AgGaTe2 (silver gallium ditelluride) (Pna21), temperature: 900, bands: hse06, carriers: electrons, doping: 19 by strained cells' levels (r²SCAN, without spin-orbit coupling) → electrons' deformation potential 6.3 eV
Zn4SbPI2 (I-42m), temperature: 900, bands: hse06, carriers: electrons, doping: 19 by strained cells' levels (r²SCAN, without spin-orbit coupling) → electrons' deformation potential 0.8 eV
In4Se2S (Pnnm), temperature: 300, bands: hse06, carriers: electrons, doping: 19 by strained cells' levels (r²SCAN, without spin-orbit coupling) → electrons' deformation potential 2.4 eV
AcP (actinium phosphide) (Fm-3m), temperature: 300, bands: hse06, carriers: electrons, doping: 19 by strained cells' levels (r²SCAN, without spin-orbit coupling) → electrons' deformation potential 5.4 eV
GeSbTe (P3m1), temperature: 900, bands: hse06, carriers: electrons, doping: 19 by strained cells' levels (r²SCAN, without spin-orbit coupling) → electrons' deformation potential 3.5 eV
ordered Cs0.5K0.5InSb4 (C2) by strained cells' levels (r²SCAN, without spin-orbit coupling) → electrons' deformation potential 1.8 eV
Sn2HfSe4 (Pbam), temperature: 900, bands: hse06, carriers: electrons, doping: 19 by strained cells' levels (r²SCAN, without spin-orbit coupling) → electrons' deformation potential 0.8 eV
WBi6O12 (R-3), temperature: 900, bands: hse06, carriers: electrons, doping: 19 by strained cells' levels (r²SCAN, without spin-orbit coupling) → electrons' deformation potential 0.6 eV
AlAgSi2As4 (I-4), temperature: 600, bands: hse06, carriers: electrons, doping: 19 by strained cells' levels (r²SCAN, without spin-orbit coupling) → electrons' deformation potential 4.9 eV
ScTeSe (P-1), temperature: 600, bands: hse06, carriers: electrons, doping: 19 by strained cells' levels (r²SCAN, without spin-orbit coupling) → electrons' deformation potential 4.0 eV
Sn3PbSe4 (P21/m) by strained cells' levels (r²SCAN, without spin-orbit coupling) → electrons' deformation potential 3.2 eV
ordered Sn0.5Ge0.5Te (R3m), temperature: 600, bands: hse06, carriers: electrons, doping: 19 by strained cells' levels (r²SCAN, without spin-orbit coupling) → electrons' deformation potential 2.8 eV
AuCdCuSiTe4 (I-4), temperature: 300, bands: hse06, carriers: electrons, doping: 19 by strained cells' levels (r²SCAN, without spin-orbit coupling) → electrons' deformation potential 6.2 eV
SnCaN2 (R-3m), temperature: 300, carriers: electrons, doping: 19 by r2SCAN → electrons' deformation potential 6.4 eV, electronic permittivity, as AMSET was given it 6.6
Bi8Sn2AuRh9Zr6Hf4 (P-4), temperature: 900, bands: hse06, carriers: electrons, doping: 19 by strained cells' levels (r²SCAN, without spin-orbit coupling) → electrons' deformation potential 1.1 eV
Ni3SrBa2O9 (R-3c), temperature: 600, bands: hse06, carriers: electrons, doping: 19 by strained cells' levels (r²SCAN, without spin-orbit coupling) → electrons' deformation potential 0.9 eV
Au3AsS3 (P-43m) by strained cells' levels (r²SCAN, without spin-orbit coupling) → electrons' deformation potential 0.9 eV
ordered Mg2.5Zn0.5Sb2 (P3m1), temperature: 300, bands: hse06, carriers: electrons, doping: 19 by strained cells' levels (r²SCAN, without spin-orbit coupling) → electrons' deformation potential 2.3 eV
ordered SnTe0.5Se0.5 (P21/m), temperature: 900, bands: hse06, carriers: electrons, doping: 19 by strained cells' levels (r²SCAN, without spin-orbit coupling) → electrons' deformation potential 4.3 eV
cubic trilithium bismuthide, temperature: 300, bands: hse06, carriers: electrons, doping: 19 by strained cells' levels (r²SCAN, without spin-orbit coupling) → electrons' deformation potential 1.8 eV
Sn3LaKTe5 (R3m), temperature: 600, bands: hse06, carriers: electrons, doping: 19 by strained cells' levels (r²SCAN, without spin-orbit coupling) → electrons' deformation potential 3.2 eV
Bi4CuSnIr7Se11 (R3), temperature: 600, bands: hse06, carriers: electrons, doping: 19 by strained cells' levels (r²SCAN, without spin-orbit coupling) → electrons' deformation potential 3.6 eV
GaCd2AgTe4 (I-42m), temperature: 300, bands: hse06, carriers: electrons, doping: 19 by strained cells' levels (r²SCAN, without spin-orbit coupling) → electrons' deformation potential 5.8 eV
Mo2RbO4 (P1), temperature: 900, bands: hse06, carriers: electrons, doping: 19 by strained cells' levels (r²SCAN, without spin-orbit coupling) → electrons' deformation potential 1.4 eV